{"formula": "La3TiPd12", "sg": "P4/mmm", "case": "neutral Pd vacancy (site 3 of 5), 32-atom cell, from the pure elements", "xc": "DFT (PBEsol)", "defect formation energy [eV]": 1.46}
{"formula": "rhombohedral Bi4SeS2", "sg": "No. 166", "case": "neutral sulfur-on-selenium antisite, 28-atom supercell, referenced to the pure elements", "xc": "vdW-DF-cx", "remark": "doubtful: it includes the strain energy of another functional's geometry", "defect formation energy [eV]": -0.12}
{"formula": "cubic ZrCo2Zn", "sg": "No. 225", "case": "neutral cobalt-on-zirconium antisite, 32-atom supercell, referenced to the pure elements", "xc": "DFT (r2SCAN)", "defect formation energy [eV]": 1.42}
{"formula": "Hf3Zr2C5", "sg": "I4/mmm", "case": "neutral H interstitial, 50-atom cell, from the pure elements", "xc": "DFT (r2SCAN)", "defect formation energy [eV]": 0.73}
{"formula": "triclinic Ti5Cu2Al3", "sg": "No. 2", "case": "neutral copper-on-titanium antisite (next to 8 Al and 4 Ti), 30-atom supercell, referenced to the pure elements", "xc": "DFT (r2SCAN)", "defect formation energy [eV]": 0.83}
{"formula": "Rb2LaBiS4", "sg": "P2/m", "case": "neutral Bi-on-La antisite, 32-atom cell, from the pure elements", "xc": "WC", "remark": "doubtful: it includes the strain energy of another functional's geometry", "defect formation energy [eV]": 4.44}
{"formula": "HfZrW2C4", "sg": "C2/m", "case": "neutral Zr-on-W antisite, 32-atom cell, from the pure elements", "xc": "PET-MAD-S 1.6 (machine-learned potential)", "defect formation energy [eV]": -2.20}
{"formula": "rhombohedral LaOH", "sg": "No. 166", "case": "neutral lithium at an interstitial site, 24-atom supercell, referenced to the pure elements", "xc": "DFT (PBEsol)", "defect formation energy [eV]": 0.70}
{"formula": "cubic MoRh7", "sg": "No. 225", "case": "neutral rhodium vacancy (next to 12 Rh), Rh-rich case, periodic cell with 32 atoms", "xc": "DFT (PBEsol)", "defect formation energy [eV]": 2.17}
{"formula": "In3GaP2As2", "sg": "Fmm2", "case": "neutral As-on-P antisite, 32-atom cell, from the pure elements", "xc": "DFT (PBEsol)", "defect formation energy [eV]": 0.06}
{"formula": "tetragonal Zr4AuGa", "sg": "No. 124", "case": "neutral zirconium-on-gold antisite, 24-atom supercell, referenced to the pure elements", "xc": "DFT (r2SCAN)", "defect formation energy [eV]": 1.61}
{"formula": "triclinic Sr2SbSnAs", "sg": "No. 2", "case": "neutral tin vacancy, 30-atom supercell, referenced to the pure elements", "xc": "DFT (PBEsol)", "defect formation energy [eV]": 1.19}
{"formula": "orthorhombic PdTe2", "sg": "No. 62", "case": "neutral tellurium vacancy (site 2 of 2), Te-rich case, periodic cell with 24 atoms", "xc": "r2SCAN+SOC", "remark": "doubtful: it includes the strain energy of another functional's geometry", "defect formation energy [eV]": 1.08}
{"formula": "rhombohedral ordered In0.6Ga0.4N", "sg": "No. 160", "case": "neutral indium vacancy (site 1 of 3), 30-atom supercell, referenced to the pure elements", "xc": "MACE-MPA-0 (machine-learned potential)", "defect formation energy [eV]": 5.30}
{"formula": "Pt5Pd7", "sg": "Cm", "case": "neutral Pd vacancy (site 2 of 7), 36-atom cell, Pd-rich", "xc": "DFT (PBEsol)", "defect formation energy [eV]": 1.29}
{"formula": "rhombohedral Mg3Pb4S7", "sg": "No. 166", "case": "neutral sulfur vacancy (site 2 of 4), 42-atom supercell, referenced to the pure elements", "xc": "hybrid DFT (HSE06)", "remark": "doubtful: it includes the strain energy of another functional's geometry", "defect formation energy [eV]": 1.86}